r2SCAN gives Sr$_{2}$LuFeO$_{6}$ [Fm$\bar{3}$m] ((001) plane strained biaxially by +1%) (remark: not the ground state) a largest atomic spin magnetic moment of 2.581 μB, an E$_{strain}$ of 2.375 meV atom⁻¹ and a mean in-plane normal stress in the tension-positive convention of 3.298 GPa.
mBEEF gives Rb$_{4}$OsO$_{4}$ [C2/m] a largest atomic spin magnetic moment of 1.314 μB.
HSE06 gives KCrF$_{6}$ [R$\bar{3}$] (up-up-down spin configuration) a largest atomic spin magnetic moment of 0.858 μB and a total energy with respect to the solution started from parallel spins of 0.032 meV per Cr atom.
r2SCAN predicts that AgTlMnTe$_{2}$ [F222] (under 2 GPa) has a largest atomic spin magnetic moment of 4.235 μB.
SCAN+rVV10 predicts that Cs4NiO4 [C2/m] has a largest atomic spin magnetic moment of 0.951 μB.
WC predicts that SrRuFeO$_{6}$ [P$\bar{3}$1c] ((0001) plane strained biaxially by -4.5%) (remark: doubtful) has a largest atomic spin magnetic moment of 1.835 μB.
PBEsol gives Sr$_{2}$FeAsO$_{6}$ [I4/m] (spins antiparallel between neighbouring (110) planes) a largest atomic spin magnetic moment of 3.797 μB, a median of the optical transition energies of 3.407 eV and an E − E$_{FM}$ (reference started ferromagnetic) of -146.1 meV per Fe atom.
PBEsol+SOC gives Nd$_{2}$CN$_{2}$O$_{2}$ [P$\bar{3}$m1] a largest atomic spin magnetic moment of 2.792 μB and a magnitude of the largest atomic orbital magnetic moment of 1.807 μB.
HSE06+D3(BJ) predicts that C$_{10}$H$_{2}$CuF$_{12}$O$_{4}$ [P$\bar{1}$] (under 1 GPa) has a largest atomic spin magnetic moment of 0.719 μB.
LDA+U gives monoclinic iron(III) niobate [P2/c] ((001) plane strained biaxially by -2%) a largest atomic spin magnetic moment of 4.194 μB.
r2SCAN gives H₆MnRb₃ [Fm3̄m] a largest atomic spin magnetic moment of 2.274 μB, a Poisson's ratio (Voigt–Reuss–Hill average) of 0.323, a v$_{L}$ (polycrystal) of 3.488 km s⁻¹, a transverse wave speed c$_{T}$ in a polycrystalline solid of 1.784 km s⁻¹ and a Debye temperature derived from elastic moduli of 234.2 K.
SCAN predicts that elpasolite Cs$_{2}$KCrF$_{6}$ has a largest atomic spin magnetic moment of 2.830 μB.